Simulation summary

According to r2SCAN meta-GGA, F-43m ZnSe containing 3.4×10²⁰ cm⁻³ of P_Se defects (1.56% of Se sites) (periodic impurity array (q = 0), undoped r2SCAN latt. params., site sym. -43m) (remark: not checked against measurements) has a mean nearest-neighbor distance of P of 2.304 Å, a displacement of P from the lattice site of 0.00 Å and a mean nearest-neighbor distance of the replaced atom in the undoped host of 2.454 Å.